Simulation summary

r2SCAN meta-GGA gives Au incorporated on the Ti sublattice in cubic strontium titanium oxide (25% Au doping) (remark: doubtful: the cell's symmetry or starting geometry may have kept it from a lower structure) a mean dopant-site bond length (CN = 6) of 2.037 angstrom.

optB88-vdW gives Ag substituting for Pt (11-fold site) in Pt7ZnSi2 (space group I4/mmm) (1 in 21) (remark: doubtful: it includes the strain energy of another functional's geometry) an energy of substitution of 0.70 eV.

r2SCAN meta-GGA predicts that trigonal Y3PS2 (space group P-3m1, trigonal) has a lattice parameter a of 3.946 angstrom and a c-axis length of 9.658 angstrom.

HSE12s gives an orthorhombic BiInSe3(010) slab (space group Pnma, orthorhombic) (film thickness 6.1 Å) (remark: doubtful: the step to a band edge, which was taken from another method's bands, may not hold here) a valence band maximum below the vacuum level of 6.03 eV.

optB88-vdW gives a neutral Sn vacancy in Mg4Au2Sn (space group R-3m) (28-atom cell, from the pure elements) (remark: doubtful: it includes the strain energy of another functional's geometry) an E_f of 0.16 eV.

HSE06 hybrid DFT gives Zr incorporated on the La sublattice in orthorhombic LaCuO3 (space group Ama2, orthorhombic) (on 1 of 8 sublattice sites) a calculated largest eigenvalue gap in the neighborhood of the Fermi level of 1.081 eV, a calculated E_gap (HOMO-LUMO) of 0.236 eV, a net spin magnetisation per cell of 1 μ_B and a highest spin moment of any atom of 0.470 μ_B.

DFT (PBEsol) predicts that F incorporated on the S sublattice (next to 2 Hf and 1 Sb) in a sheet of HfSbS4 (on 1 of 24 sublattice sites) has a density of electronic states g(E) within roughly 0.4 eV on either side of the Fermi level of 0.249 states/eV per atom.

HSE06 hybrid DFT predicts that the (11-20) surface of CuInO3 (space group R3m) (10.2 Å film) (remark: doubtful: the cells may differ in a second way, such as a distortion that only some of them made, so their differences needn't come from the stated change) has a valence band maximum below the vacuum level of 6.96 eV.